DFT results

Calculations on the HCHO adsorption complex on clean W(110) (0.88 intact molecules per nm²) with r²SCAN+rVV10 yield a d_min(C_ads-W_surf) of 2.25 Å, a d_min(O_ads-W_surf) of 2.06 Å, a d_min(H_ads-W_surf) of 2.07 Å, a largest adsorption-induced change in C-O bond length of 0.252 Å and a largest adsorption-induced change in C-H bond length of 0.040 Å. Calculations on gaseous AsCl2(NHMe)⁻ (doublet, anion of: dichloro(methylamino)arsine) with ωB97X-D3(BJ) yield a Hirshfeld charge q(As) of 0.12 e, a minimum Hirshfeld atomic charge q(Cl) of -0.52 e, a maximum Hirshfeld atomic charge q_max(Cl) of -0.41 e, a Hirshfeld charge on the methylamido ligand of -0.21 e, a Hirshfeld spin on As of 0.76 and a lowest Hirshfeld spin population among the chlorine atoms of 0.04. With rev-vdW-DF2 on r²SCAN+rVV10 geometries, we obtain for the reaction Si-Si + H2 → Si-H + H-Si of one molecule with one Si-Si bond in hydrogenated amorphous silicon carbide (SiC:H) with 42% H (modelled as Si40C44H60) (at one 2.4 Å bond picked as typical, with the attacked Si bonded to 3 C and 1 Si, and the leaving Si to 1 H, 1 C and 2 Si at angles of 106°, 107° and 115° to the bond) (remark: the same calculation in r2SCAN+rVV10 missed its lab check on reaction energies; the glass is a bond-switching model) an E(product) − E(empty glass) − E(free molecule) of 1.01 eV. Calculations on an isolated pair of neutral As and Sr atoms (lowest electronic state found, relative to the separate atoms) with scalar-relativistic ωB97M-V (remark: not checked against measurements) yield an interaction energy at a separation of 2.2 Å of 0.620 eV and an interaction energy at a separation of 2.4 Å of -0.227 eV. With HSE06 ΔSCF on r²SCAN+rVV10 geometries, we obtain for a surface Al atom (bonded to 3 N, and to Cl of the adsorbate; 1.8 Å below the adsorbate-free surface's top heavy atom) beside reacted SiCl4 (split into Cl3Si (on F) and Cl (on Al)) on AlN(0001), with three F for every four top Al atoms (coverage 1.00 per nm²) (remark: its lab check passed, but had no case like this; the slab has an unscreened polarization field; the slab's own field lowers the top's lines by roughly 0.55 eV against the substrate's; other products may be lower) an Al 2p3/2 binding energy shift relative to the substrate peak of 0.60 eV. Calculations on the reaction P=O + HF → P(F)-OH of one molecule with one P=O bond in BPSG oxide with atomic ratios B/Si = 3/14 and P/Si = 2/14 (simulation cell Si28B6P4O75) (at one 1.46 Å bond picked for a low transition state and for a low product, with the attacked P bonded to 4 O, and the double bond's O to 1 P) with PBE0-D3(BJ) on r²SCAN+rVV10 geometries (remark: not checked against measurements; the glass is a bond-switching model) yield a reactant complex energy with respect to the isolated molecule and the empty glass of -0.38 eV. With HISS, we obtain for interstitial H2 in amorphous In-Zn-O (In:Zn = 5:1) (average over sites adjacent to voids) (remark: a learned potential made the glass; not checked against measurements) a lowest single-hop barrier for H2 dissociation into a metal-bound H and a hydroxyl in charge state 0 of 0.83 eV and an E_mig of the lowest-barrier single jump of H2 at q = 0 of 0.88 eV. With rev-vdW-DF2, we obtain for SiH4 adsorbed on Si-terminated C54-TiSi2(111) precovered with 10.3 Cl per nm² (1.36 nm² cell) (remark: the surface itself rearranges; the layer rearranges into a lower form than its reference; the layer has a lower arrangement that the search missed; may include a further rebuilding of the surface) a Si–H bond length in the adsorbate of 1.49 Å. With r²SCAN + transition-state theory with r²SCAN vibrations, we obtain for a surface Ti vacancy on Si/Ti-terminated TiSi(001) (FeB structure) (bulk-terminated, minimum-surface-energy termination) (remark: this method missed its lab check on pure metals' adatoms; may include the magnetism of the slab's underside; uses lower magnetic states in which it wasn't relaxed; this ideal face wouldn't be stable in equilibrium) a log10 of the single-defect diffusivity in the [010] direction in cm² s⁻¹ at 300 °C of -17.5, a log10 of the surface mass-transport diffusivity δD (cm³/s) at 100 °C along [010], stoichiometric crystal of -44.9, a log10 of the surface mass-transport diffusivity δD (cm³/s) at 300 °C along [010], stoichiometric crystal of -32.2 and a log10 of the surface mass-transport diffusivity δD (cm³/s) at 400 °C along [010], stoichiometric crystal of -28.7. Calculations on a zirconium substitutional on gallium (ZrGa) in monoclinic Ga2O3 (Ga_oct site, charge state +1, n_def = 1 × 10²⁰ cm⁻³, scattering by free carriers not included) with PBEsol (partly with r²SCAN force constants) + T-matrix and Boltzmann transport (remark: the same calculation in r2SCAN missed its lab check on dopants that give free carriers; the defect's scattering is probably a little low; the longest shear waves are probably too slow) yield an average inverse phonon lifetime due to defects at 1 THz of 0.22 ns⁻¹. Calculations on gaseous IrCp(PMe3) (name: (cyclopentadienyl)(trimethylphosphine)iridium) with ωB97M-V//ωB97X-D3(BJ) (remark: not checked against measurements) yield a vertical IE of 5.97 eV, an ionization energy (adiabatic) of 5.75 eV, an EA_vert of 0.35 eV, an adiabatic electron affinity of 0.66 eV and a vertical detachment energy of the anion of 0.89 eV. With DD-PBE0 on HSE06 geometries, we obtain for an aluminum vacancy defect (VAl) in alpha-Al2O3 (charge +1, spin 1, about C1 symmetry, nucleus: Al with 6 O at 1.81 to 2.00 Å, 1.93 Å from the atom with the most spin) (remark: the state is in doubt; the isotropic part lacks core polarization) an isotropic hyperfine parameter a for ²⁷Al of -11.1 MHz and an axial part b of the aluminum-27 hyperfine interaction (A∥ = A_iso + 2b) of 0.66 MHz.